cubic PtAl2 (platinum dialuminide) in No. 225, fluorite structure, P = −2 GPa, (001)[110] shear, remaining stress components relaxed, shear stress and strain measured from the hydrostatically stretched reference / r²SCAN (remark: past the first instability in r2SCAN) / separation of the neighboring aluminum atoms pulled apart most when sheared to 14% strain 3.172 Å / separation of the neighboring aluminum atoms pulled apart most when sheared to 17.5% strain 3.239 Å / separation of the neighboring aluminum atoms pulled apart most when sheared to 21% strain 3.307 Å / separation of the neighboring aluminum atoms pulled apart most when sheared to 24.5% strain 3.367 Å / separation of the neighboring aluminum atoms pulled apart most when sheared to 28% strain 3.431 Å / separation of the neighboring aluminum atoms pulled apart most when sheared to 31.5% strain 3.484 Å